Within HSE06 on r2SCAN+rVV10 geometries, a Pca2_1 Hf0.5Zr0.5O2 (001) slab in vacuum (6 cation layers) (polar axis c, Hf and Zr in alternate planes, bare, faces named by its polarization as cut) (remark: not checked against measurements) is found to have a total energy of the corresponding bulk phase relative to the bulk m-phase (P21/c) of 67.1 meV per cation.

a free-standing (111) film of 5 cation layers cut from polar orthorhombic (Pca21) ZrO2 (polar axis c, in-plane lattice relaxed, with areas as cut, bare) was studied in one-shot HSE06 on r2SCAN+rVV10 orbitals and geometries (remark: not checked against measurements), where its total energy of the corresponding bulk phase relative to the bulk m-phase (P21/c) equals 62.4 meV per cation.

a free-standing (110) film of 6 cation layers cut from tetragonal (P42/nmc) HfO2 (indexed on a 3.6 × 3.6 × 5.2 Å cell, with 1 HF taken up on each face per 26 Å² cell) was studied in r2SCAN+rVV10 (remark: not checked against measurements), where its total energy of the corresponding bulk phase relative to the bulk m-phase (P21/c) equals 127.8 meV per cation.